First-principles data

| compound | system | functional | remark | result |
|---|---|---|---|---|
| a-SiO2 slab with 4.1 surface OH per nm² | reaction [C2H3O2]* + AlMe2(OiPr) → Me* + [C2H3O2]AlMe(OiPr) (AlMe2(OiPr) = isopropoxodimethylaluminium) at a full inhibitor layer of acetic acid (bound by AcOH + OH* → C2H3O2* + H2O; 3.4 per nm²), less one molecule per cell,, at a gas pressure of 10 Pa, in a 1.45 nm² simulation cell | transition-state theory on rev-vdW-DF2//r²SCAN+rVV10 | not checked against measurements; a higher saddle may lie on the way; an unconfirmed saddle; one patch of a glass that a learned potential made; the slab has a lower form; with estimated vibrations | log10 of the rate constant of the reaction from the adsorbed state in s⁻¹ (250 °C) -2.3 |
| Cl on O's site in amorphous InGaZnO4 (cooled at 3 K/ps) | at an O site originally bonded to Zn at 1.99 Å, In at 2.03 Å, In at 2.05 Å | DD-PBE0 | a learned potential made the glass; not checked against measurements; one site in one model; includes a lasting rearrangement of the glass | transition level below conduction band (+1/-1) -0.32 eV |